DFT results

crystal & symmetry & case & theory & remark & result \\
\hline
m-HfO2 & - & La–H defect pair (La_Hf–H_i), spin-1/2 center with charge -1 and roughly C1 symmetry & HSE06 & this charge is never the stable one & total spin population on the H atoms 0.01 electrons; total spin population on the Hf atoms 0.64 electrons; total spin population on the La atoms 0.00 electrons; total spin population on the O atoms 0.34 electrons \\
quartz (SiO2) & P3_221 & Zr–H defect pair (Zr_Si–H_i), spin-1/2 center with charge 0 and roughly C1 symmetry & HSE06 & this charge is never the stable one & total spin population on the H atoms 0.02 electrons; total spin population on the O atoms 0.30 electrons; total spin population on the Si atoms 0.09 electrons; total spin population on the Zr atoms 0.59 electrons \\
HfZrO4 & Pc & interstitial H next to interstitial O, polar orthorhombic phase, Hf and Zr in alternate (001) planes, charge 0, spin 1/2, about C1 symmetry & PBEsol on HSE06 geometries & this charge is never the stable one & total spin population on the H atoms 0.00 electrons; total spin population on the Hf atoms -0.01 electrons; total spin population on the O atoms 1.01 electrons; total spin population on the Zr atoms 0.00 electrons \\